Computed values

Crystal & Symmetry & Method & Formation energy from the elements [eV per atom] \\
\hline
NbY₂S₅ & Pnma & r2SCAN+rVV10 & -1.92 \\
CrNi₂CuO₆ & R3 & r2SCAN+U & -1.25 \\
Zn3Ge3N4 & I212121 & r²SCAN & -0.20 \\
CuGaMoO5 & Pca21 & r²SCAN & -1.76 \\